Simulation summary

* ordered CdS0.2Te0.8(010) surface (No. 8), 9.0 Å thick: DFT (r2SCAN) electron affinity 3.79 eV
* Ga5NPAs3(100) surface (No. 44), 7.6 Å thick: DFT (r2SCAN) electron affinity 4.51 eV
* tungstyl chloride (No. 9), two-dimensional (2D) nanosheet, 2 layers thick: rVV10 electron affinity 6.00 eV
* hafnium tin selenide (Hf2SnSe6) (No. 12), two-dimensional (2D) nanosheet, 2 layers thick: r²SCAN+D3(BJ) electron affinity 5.46 eV
* cobalt(II) fluorosulfate (No. 147), two-dimensional (2D) nanosheet, 2 layers thick: rVV10 electron affinity 5.77 eV
* cadmium cobalt fluoride (CdCo2F6) (No. 162), (10-10) slab, 13.4 Å thick: HISS electron affinity 2.92 eV
* sodium lithium telluride (NaLiTe) (No. 62), (010) slab, 6.8 Å thick: hybrid DFT (HSE06) electron affinity 2.47 eV
* ordered Rb0.8K0.2I(001) surface (No. 139), 18.1 Å thick: DFT (PBEsol) electron affinity 1.76 eV
* Sr2GaSbP(010) surface (No. 11), 8.8 Å thick: DFT (PBEsol) electron affinity 3.24 eV
* yttrium gold copper silicide (Y2AuCuSi2) (No. 187), (11-20) slab, 4.2 Å thick: hybrid DFT (HSE06) (remark: doubtful: this k-mesh is coarse for a metal) electron affinity 3.47 eV
* ordered Cd0.5Hg0.5Se0.5Te0.5(110) surface (No. 26), 7.7 Å thick: hybrid DFT (HSE06) electron affinity 4.06 eV
* zirconium titanium tin sulfide (ZrTiSnS6) (No. 146), two-dimensional (2D) nanosheet, 1 ML: r²SCAN+D3(BJ) (remark: doubtful) electron affinity 5.91 eV
* InGa3Al2As6 (C2), (100) surface, 12.1 Å film: DFT (r2SCAN) electron affinity 4.06 eV
* InSbSe3, two-dimensional (2D) nanosheet: DFT (PBEsol) (remark: doubtful) electron affinity 4.63 eV
* potassium hexafluoroarsenate(V) (No. 12), (010) slab, 3.8 Å thick: DFT (LDA) electron affinity 3.56 eV
* H3CdSI3 (P1), sheet, 4 layers: HISS (remark: doubtful) electron affinity 2.85 eV